An O atom (bonded to 1 Ga and 2 Zn; 3.08 Å from the defect) at an O vacancy holding one H (charge +1; as H on metal; the missing O was bonded to 2 In and 1 Zn; nearest metals In at 1.9 Å, In at 2.2 Å, Zn at 3.0 Å, Ga at 3.2 Å and In at 3.7 Å) in In-Ga-Zn oxide (amorphous, 3:1:1 metal atomic ratio) was studied in r2SCAN meta-GGA (remark: such values missed their lab check; a learned potential made the glass; includes a lasting rearrangement of the glass; the sign means little, as η is near 1), where its ¹⁷O quadrupole coupling constant (C_Q) equals -4.14 MHz and its asymmetry parameter of the nuclear quadrupole interaction equals 0.98.
An F atom (bonded to Si of the surface; one of 2 alike) of reacted octafluorocyclobutane (split into C4F6 (with no bond to the surface) and 2 × F (on Si)) on bare Pnma-NiSi(010) (shortest cell edge along b) (coverage 0.89 per nm²) was studied in RPBE ΔSCF on r²SCAN+rVV10 geometries (remark: not checked against measurements; the thin slab distorts; the surface is metastable, as it has a lower form; other products may be lower), where its chemical shift of the fluorine 1s binding energy relative to fluorine bonded to carbon in C₄F₈ vapour, corrected by adding the work function of the adsorbate-free surface equals -4.98 eV.
Within HSE06 hybrid DFT, the Si_Ga–Vac_Ga complex in monoclinic InGaZnO₄ (indium gallium zinc oxide) (#10) (Ga and Zn ordered in rows, charge -1, spin 1/2, about C1 symmetry, nucleus: O with 1 Ga at 1.89 Å and 1 Zn at 2.00 Å, with the most spin) (remark: this charge is never the stable one) is found to have a smallest-magnitude principal value of the ¹⁷O hyperfine tensor of 75.8 MHz, a principal component of A(¹⁷O) with the second-largest magnitude of 76.9 MHz, a ¹⁷O A-tensor eigenvalue of largest magnitude of -288 MHz and a core spin-polarisation contribution to A_iso(¹⁷O) of 105 MHz.
Within rev-vdW-DF2//r²SCAN+rVV10, the reaction O-H* + Ru(EtCp)2 → O-Ru(EtCp)* + EtCpH (Ru(EtCp)2 = bis(ethylcyclopentadienyl)ruthenium) at a full inhibitor layer of acetylacetone (enol) (bound by Hacac + OH* → C5H7O2* + H2O; 2.0 per nm²) on a-TiO₂ slab with 4.1 surface OH per nm² (1.46 nm² cell) (remark: not checked against measurements; one patch of a glass that a learned potential made) is found to have a ΔEr for forming the adsorbed products from the non-interacting reactants of 0.92 eV and a reaction energy from the separated reactants to the separated products of 0.79 eV.